With r²SCAN, we obtain for YHf2Ga4 [I4/mmm] a mean Y Bader volume of 16.5 Å³, a mean Hf Bader volume of 16.8 Å³ and a mean Ga Bader volume of 21.4 Å³. With r2SCAN+rVV10, we obtain for monoclinic K3SmAc2S6 [C2/m, No. 12] a mean K Bader volume of 21.6 Å³, a mean Sm Bader volume of 18.5 Å³, a mean Ac Bader volume of 24.8 Å³ and a mean S Bader volume of 36.6 Å³. Calculations on monoclinic Ti6C3O2 [C2/m, No. 12] with r²SCAN yield a mean Ti Bader volume of 9.8 Å³, a mean C Bader volume of 12.7 Å³ and a mean O Bader volume of 10.8 Å³. With r²SCAN, we obtain for Li2EuSiSe4 [I-42m] a mean Li Bader volume of 4.0 Å³, a mean Eu Bader volume of 21.9 Å³, a mean Si Bader volume of 7.9 Å³ and a mean Se Bader volume of 37.1 Å³. Calculations on cubic CrNiRuAl [F-43m, No. 216] with r²SCAN yield a mean Cr Bader volume of 10.0 Å³, a mean Ni Bader volume of 14.1 Å³, a mean Ru Bader volume of 20.7 Å³ and a mean Al Bader volume of 5.7 Å³. With r2SCAN+rVV10, we obtain for rhombohedral Tl3Sc3PaS8 [R-3m, No. 166] a mean Tl Bader volume of 29.8 Å³, a mean Sc Bader volume of 10.3 Å³, a mean Pa Bader volume of 19.4 Å³ and a mean S Bader volume of 29.0 Å³. Calculations on NiAuBi2 [P-3m1] with r²SCAN yield a mean Ni Bader volume of 14.0 Å³, a mean Au Bader volume of 24.1 Å³ and a mean Bi Bader volume of 25.9 Å³. With r²SCAN, we obtain for CuMg5O6 [C2/m] a mean Cu Bader volume of 9.0 Å³, a mean Mg Bader volume of 4.5 Å³ and a mean O Bader volume of 13.5 Å³. Calculations on Ca8AsP3I4 [R-3m] with r2SCAN+rVV10 yield a mean Ca Bader volume of 14.7 Å³, a mean As Bader volume of 42.1 Å³, a mean P Bader volume of 40.2 Å³ and a mean I Bader volume of 47.9 Å³. With r2SCAN+rVV10, we obtain for triclinic C10H4O4Pb [P-1, No. 2] a mean Pb Bader volume of 23.6 Å³, a mean H Bader volume of 6.0 Å³, a mean C Bader volume of 10.4 Å³ and a mean O Bader volume of 15.8 Å³. Calculations on hexagonal Sr2CaZn6 [P6/mmm, No. 191] with r²SCAN yield a mean Sr Bader volume of 20.3 Å³, a mean Ca Bader volume of 15.7 Å³ and a mean Zn Bader volume of 26.6 Å³. Calculations on orthorhombic VMnP [Pnma, No. 62] with r²SCAN yield a mean V Bader volume of 9.8 Å³, a mean Mn Bader volume of 10.3 Å³ and a mean P Bader volume of 15.8 Å³.